Simulation summary

Formula & System & Functional & Remark & Result \\
\hline
H₂O(ads) → OH(ads) + H(ads) on Mo(321) at a CH₂CHCH₂ precoverage of 2.7 nm⁻² & 1.11 nm² cell & harmonic transition-state theory on r²SCAN+rVV10//rev-vdW-DF2 & the same calculation in rev-vdW-DF2 missed its lab check on clean surfaces' barriers; the layer rearranges into a higher form than its reference, and a lower one may exist & log10(k1/s⁻¹), forward step, T = 200 °C 12.5; log10(k1/s⁻¹), forward step, T = 300 °C 12.5; log10(k1/s⁻¹), forward step, T = 400 °C 12.5 \\
reaction SiOCH(CH3)2* → CH3CH(CH3)O* + Si* on Si/Ti-terminated C54-TiSi2(131) (axes a < b < c) & - & harmonic transition-state theory on r²SCAN+rVV10//rev-vdW-DF2 & the same calculation in rev-vdW-DF2 missed its lab check on barriers & log10(k1/s⁻¹), forward step, T = 200 °C 11.2; log10(k1/s⁻¹), forward step, T = 300 °C 11.5; log10(k1/s⁻¹), forward step, T = 400 °C 11.7; log₁₀(k_−1/s⁻¹), reverse step, per site with θ = 1 for each reacting adsorbate, T = 300 °C 7.3 \\
dissociation of adsorbed SiHCH₂CHCH₂ into adsorbed SiCH₂CHCH₂ and H on Ni/Si-terminated NiSi(010) (b < a < c setting) & - & harmonic transition-state theory on RPBE//rev-vdW-DF2 & - & log10(k1/s⁻¹), forward step, T = 200 °C 7.1; log10(k1/s⁻¹), forward step, T = 300 °C 8.2; log10(k1/s⁻¹), forward step, T = 400 °C 8.9; log₁₀(k_−1/s⁻¹), reverse step, per site with θ = 1 for each reacting adsorbate, T = 300 °C 8.6 \\
the reaction NiCp(NO)* → Ni(cyclo[CCHCHCHCH])(NO)* + H* on Si-terminated NiSi2(111) precovered with 5.2 CH3 per nm² & 1.15 nm² cell & harmonic transition-state theory on RPBE//rev-vdW-DF2 & may be too fast, as any rise to the separated fragments isn't counted; the reactant is unbound in this method, so this means little & log10(k1/s⁻¹), forward step, T = 200 °C 2.3; log10(k1/s⁻¹), forward step, T = 300 °C 4.5; log10(k1/s⁻¹), forward step, T = 400 °C 6.1 \\
IrH(CO)₄(ads) → Ir(CO)₄(ads) + H(ads) on Ir(111) at a CO precoverage of 5.8 nm⁻² & 1.03 nm² cell & harmonic transition-state theory on r²SCAN+rVV10//rev-vdW-DF2 & the same calculation in rev-vdW-DF2 missed its lab check on clean surfaces' barriers; the layer rearranges into a higher form than its reference, and a lower one may exist; an adsorbed state may be short-lived; it may split as it lands; only an estimate, as no saddle converged; may be too fast, as any rise to the separated fragments isn't counted & log10(k1/s⁻¹), forward step, T = 200 °C 11.5; log10(k1/s⁻¹), forward step, T = 300 °C 11.9; log10(k1/s⁻¹), forward step, T = 400 °C 12.1 \\
Nb(CH₃)₃Cl₂* dissociation into Nb(CH₃)₃Cl* and Cl* on Si-terminated NbSi₂(101̄2) with 9.8 preadsorbed H atoms per nm² & 1.53 nm² cell & harmonic transition-state theory on rev-vdW-DF2 & this method missed its lab check on clean surfaces' barriers; the layer rearranges into a higher form than its reference, and a lower one may exist; the saddle has no imaginary mode on a rigid slab; the surface itself rearranges; may be too fast, as any rise to the separated fragments isn't counted & log10(k1/s⁻¹), forward step, T = 200 °C 8.3; log10(k1/s⁻¹), forward step, T = 300 °C 9.2; log10(k1/s⁻¹), forward step, T = 400 °C 9.9 \\
surface reaction AlH(CH₃)₂(ads) → Al(CH₃)₂(ads) + H(ads) on Al/Ir-terminated IrAl(110) initially covered with CH₂CHCH₂ at 2.9 per nm² & 1.02 nm² cell & harmonic transition-state theory on r²SCAN+rVV10//rev-vdW-DF2 & the same calculation in rev-vdW-DF2 missed its lab check on clean surfaces' barriers; an earlier saddle may be higher & log10(k1/s⁻¹), forward step, T = 200 °C 0.1; log10(k1/s⁻¹), forward step, T = 300 °C 2.4; log10(k1/s⁻¹), forward step, T = 400 °C 4.0; log₁₀(k_−1/s⁻¹), reverse step, per site with θ = 1 for each reacting adsorbate, T = 300 °C 1.5; log₁₀ of the reaction probability per gas-surface collision at 300 °C, without blocking by the layer 0.0 \\
SiH₃CH₃* → CH₃* + SiH₃* on the Si-terminated HfSi(210) surface (b < c < a) & - & harmonic transition-state theory on optB88-vdW//rev-vdW-DF2 & the same calculation in rev-vdW-DF2 missed its lab check on barriers & log10(k1/s⁻¹), forward step, T = 200 °C 0.3; log10(k1/s⁻¹), forward step, T = 300 °C 2.4; log10(k1/s⁻¹), forward step, T = 400 °C 3.9; log₁₀(k_−1/s⁻¹), reverse step, per site with θ = 1 for each reacting adsorbate, T = 300 °C 7.9; log10 of the reactive sticking coefficient at 300 °C -4.0 \\
elementary step CH₃CH(CH₃)NCCH₃* → CH₃C(CH₃)NCCH₃* + H* on the Al/Cu-terminated θ-CuAl₂(101) surface & - & harmonic transition-state theory on RPBE//rev-vdW-DF2 & - & log10(k1/s⁻¹), forward step, T = 200 °C -1.1; log10(k1/s⁻¹), forward step, T = 300 °C 1.3; log10(k1/s⁻¹), forward step, T = 400 °C 3.0; log₁₀(k_−1/s⁻¹), reverse step, per site with θ = 1 for each reacting adsorbate, T = 300 °C 6.6 \\
Ir(CH₂CHCH₂)* → Ir(CH₂CHCH)* + H* elementary reaction on Si-terminated IrSi ((011) facet, axes b < a < c) with an Si precoverage of 15.3 per nm² & 1.57 nm² cell & harmonic transition-state theory on optB88-vdW//rev-vdW-DF2 & the same calculation in rev-vdW-DF2 missed its lab check on clean surfaces' barriers; the surface itself rearranges; an adsorbed state may be short-lived; the layer is metastable & log10(k1/s⁻¹), forward step, T = 200 °C -10.8; log10(k1/s⁻¹), forward step, T = 300 °C -6.6; log10(k1/s⁻¹), forward step, T = 400 °C -3.7 \\
the reaction HCOOH* → CHOH* + O* on Rh(111) precovered with 1.3 acac per nm² & 1.57 nm² cell, acac: acetylacetonate & harmonic transition-state theory on RPBE//rev-vdW-DF2 & the barrier may be too high, as the path starts above the reactants' lowest state & log10(k1/s⁻¹), forward step, T = 200 °C -0.3; log10(k1/s⁻¹), forward step, T = 300 °C 1.9; log10(k1/s⁻¹), forward step, T = 400 °C 3.4; log₁₀(k_−1/s⁻¹), reverse step, per site with θ = 1 for each reacting adsorbate, T = 300 °C 4.8 \\
elementary step CH₃CH₂OH* ⟶ CH₂CH₂OH* + H* on a Ru(0001) surface precovered with 2,4-dimethylpentadienyl (C7H11) at 1.3 nm⁻² & 1.59 nm² cell, dmpd: 2,4-dimethylpentadienyl & harmonic transition-state theory on rev-vdW-DF2 & this method missed its lab check on clean surfaces' barriers & log10(k1/s⁻¹), forward step, T = 200 °C 6.5; log10(k1/s⁻¹), forward step, T = 300 °C 7.5; log10(k1/s⁻¹), forward step, T = 400 °C 8.2; log₁₀(k_−1/s⁻¹), reverse step, per site with θ = 1 for each reacting adsorbate, T = 300 °C 6.0 \\
reaction Ni(CH2CHCH2)(Cp)* → Ni(cyclo[CCHCHCHCH])(CH2CHCH2)* + H* on Ni-terminated δ-Ni2Si(100) (axes b < a < c) precovered with 5.7 CH3 per nm² & 1.05 nm² cell & harmonic transition-state theory on RPBE//rev-vdW-DF2 & the layer rearranges into a higher form than its reference, and a lower one may exist; the barrier may be too low, as DFT didn't follow the whole path; may be too fast, as any rise to the separated fragments isn't counted; the reactant is unbound in this method, so this means little & log10(k1/s⁻¹), forward step, T = 200 °C 4.6; log10(k1/s⁻¹), forward step, T = 300 °C 6.0; log10(k1/s⁻¹), forward step, T = 400 °C 7.0 \\
the reaction ZrCpCl3* + AlCl2* → ZrCpCl2* + AlCl3* on Al-terminated D023-ZrAl3(110) & - & harmonic transition-state theory on optB88-vdW//rev-vdW-DF2 & the same calculation in rev-vdW-DF2 missed its lab check on barriers; no saddle was found on the path & log10 of the forward rate constant in s⁻¹ at 200 °C, per site at unit coverages 12.0; log10 of the forward rate constant in s⁻¹ at 300 °C, per site at unit coverages 12.2; log10 of the forward rate constant in s⁻¹ at 400 °C, per site at unit coverages 12.3; log₁₀(k_−1/s⁻¹), reverse step, per site with θ = 1 for each reacting adsorbate, T = 300 °C 8.2 \\
conversion of adsorbed MoBr₄ and adsorbed SiCl₃ into adsorbed MoBr₃ and adsorbed SiBrCl₃ on Si-terminated Mo₅Si₃(110) & - & harmonic transition-state theory on optB88-vdW//rev-vdW-DF2 & the same calculation in rev-vdW-DF2 missed its lab check on barriers; the path's real top is probably higher; only an estimate, as no saddle converged & log10 of the forward rate constant in s⁻¹ at 200 °C, per site at unit coverages 3.6; log10 of the forward rate constant in s⁻¹ at 300 °C, per site at unit coverages 5.2; log10 of the forward rate constant in s⁻¹ at 400 °C, per site at unit coverages 6.3; log₁₀(k_−1/s⁻¹), reverse step, per site with θ = 1 for each reacting adsorbate, T = 300 °C 2.0 \\
reaction Ni(Me-amd)2* + H* → Ni(Me-amd)* + HMe-amd* on Al/Ni-terminated NiAl(110) precovered with 11.0 H per nm² & 1.64 nm² cell, HMe-amd: N,N'-dimethylacetamidine, Me-amd: N,N'-dimethylacetamidinate & harmonic transition-state theory on RPBE//rev-vdW-DF2 & the barrier may be far too high, as the path may not begin at the reactant's lowest pose; the surface itself rearranges; the layer rearranges into a higher form than its reference, and a lower one may exist; the path's real top is probably higher; the barrier may be too low, as DFT didn't follow the whole path; a lower path may have been missed; only an estimate, as no saddle converged; may be too fast, as any rise to the separated fragments isn't counted & log10 of the forward rate constant in s⁻¹ at 200 °C, per site at unit coverages -9.2; log10 of the forward rate constant in s⁻¹ at 300 °C, per site at unit coverages -5.2; log10 of the forward rate constant in s⁻¹ at 400 °C, per site at unit coverages -2.4 \\
the reaction SiBr2* → SiBr* + Br* on Mo/Si-terminated tetragonal MoSi2(110) & - & harmonic transition-state theory on optB88-vdW//rev-vdW-DF2 & the same calculation in rev-vdW-DF2 missed its lab check on barriers & log10(k1/s⁻¹), forward step, T = 200 °C 8.3; log10(k1/s⁻¹), forward step, T = 300 °C 9.1; log10(k1/s⁻¹), forward step, T = 400 °C 9.6; log₁₀(k_−1/s⁻¹), reverse step, per site with θ = 1 for each reacting adsorbate, T = 300 °C 8.0; log10 of the reactive sticking coefficient at 300 °C 0.0 \\
AlH₃I* dissociating to AlH₃* + I* on Al/Cu-terminated η2-CuAl(001) (b < c < a) & - & harmonic transition-state theory on RPBE//rev-vdW-DF2 & - & log10(k1/s⁻¹), forward step, T = 200 °C 5.7; log10(k1/s⁻¹), forward step, T = 300 °C 6.8; log10(k1/s⁻¹), forward step, T = 400 °C 7.7; log₁₀(k_−1/s⁻¹), reverse step, per site with θ = 1 for each reacting adsorbate, T = 300 °C 7.0 \\
SiHCH₃* dissociation into SiCH₃* + H* on ScSi(010) (Sc/Si termination, c < a < b setting) & - & harmonic transition-state theory on rev-vdW-DF2 & this method missed its lab check on barriers & log10(k1/s⁻¹), forward step, T = 200 °C 8.7; log10(k1/s⁻¹), forward step, T = 300 °C 9.4; log10(k1/s⁻¹), forward step, T = 400 °C 9.9; log₁₀(k_−1/s⁻¹), reverse step, per site with θ = 1 for each reacting adsorbate, T = 300 °C 8.0 \\
decomposition of adsorbed CCHCHCHC to adsorbed CCHCCHC and adsorbed H on silicon-terminated TiSi(210) (indexed with b < c < a) & - & harmonic transition-state theory on r²SCAN+rVV10//rev-vdW-DF2 & the same calculation in rev-vdW-DF2 missed its lab check on barriers & log10(k1/s⁻¹), forward step, T = 200 °C 2.1; log10(k1/s⁻¹), forward step, T = 300 °C 4.1; log10(k1/s⁻¹), forward step, T = 400 °C 5.4; log₁₀(k_−1/s⁻¹), reverse step, per site with θ = 1 for each reacting adsorbate, T = 300 °C 6.0 \\
reaction Pt(CH3)2(cod)* + H* → Pt(CH3)(cod)* + CH4* on Pt(111) & cod: 1,5-cyclooctadiene & harmonic transition-state theory on r²SCAN+rVV10//rev-vdW-DF2 & the same calculation in rev-vdW-DF2 missed its lab check on barriers & log10 of the forward rate constant in s⁻¹ at 200 °C, per site at unit coverages 3.4; log10 of the forward rate constant in s⁻¹ at 300 °C, per site at unit coverages 5.2; log10 of the forward rate constant in s⁻¹ at 400 °C, per site at unit coverages 6.4; log₁₀(k_−1/s⁻¹), reverse step, per site with θ = 1 for each reacting adsorbate, T = 300 °C 0.1 \\
dissociation of adsorbed CH₃CH₂CCHCCHCH into adsorbed CH₃CHCCHCCHCH and H on the Co/Si-terminated CoSi₂(110) surface & - & harmonic transition-state theory on RPBE//rev-vdW-DF2 & - & log10(k1/s⁻¹), forward step, T = 200 °C 7.4; log10(k1/s⁻¹), forward step, T = 300 °C 8.3; log10(k1/s⁻¹), forward step, T = 400 °C 9.0; log₁₀(k_−1/s⁻¹), reverse step, per site with θ = 1 for each reacting adsorbate, T = 300 °C 9.4 \\
the reaction SiH3CH3* → CH3* + SiH3* on Ru/Si-terminated CsCl-type RuSi(110) precovered with 7.2 Cl per nm² & 0.97 nm² cell & harmonic transition-state theory on r²SCAN+rVV10//rev-vdW-DF2 & the same calculation in rev-vdW-DF2 missed its lab check on clean surfaces' barriers; the layer rearranges into a higher form than its reference, and a lower one may exist; the barrier may be too high, as the path starts above the reactants' lowest state; the surface itself rearranges & log10(k1/s⁻¹), forward step, T = 200 °C -4.2; log10(k1/s⁻¹), forward step, T = 300 °C -1.3; log10(k1/s⁻¹), forward step, T = 400 °C 0.8 \\
the reaction AlFI2* → AlFI* + I* on Al-terminated Ni2Al3(10-11) & - & harmonic transition-state theory on RPBE//rev-vdW-DF2 & - & log10(k1/s⁻¹), forward step, T = 200 °C 8.7; log10(k1/s⁻¹), forward step, T = 300 °C 9.3; log10(k1/s⁻¹), forward step, T = 400 °C 9.7; log₁₀(k_−1/s⁻¹), reverse step, per site with θ = 1 for each reacting adsorbate, T = 300 °C 7.3; log10 of the reactive sticking coefficient at 300 °C 0.0 \\